r2SCAN predicts that an extra In atom in borosilicate glass with four B to 15 Si (charge +1, mean over cells' lowest sites) (remark: the glass is a bond-switching model) has a Bader charge of In of 0.93 e and a total magnetic moment of 0 μ_B.

r²SCAN+rVV10 predicts that a surface Ni atom (bonded to 6 Al and 4 Ni, and to I of the adsorbate; 0.2 Å below the adsorbate-free surface's top heavy atom; one of 3 alike) beside reacted TiI4 (split into I3Ti (on Ni) and I (on Al and Ni)) on clean NiAl(110) (surface concentration Γ = 1.08 nm⁻²) (remark: other products may be lower) has a minimum Ni–Al bond length of 2.38 angstrom, a maximum Ni–Al bond length of 2.54 angstrom, a shortest Ni–Ni bond of 2.78 angstrom, a longest Ni-Ni bond distance of 2.93 angstrom and a d(Ni–I_ads) of 2.63 angstrom.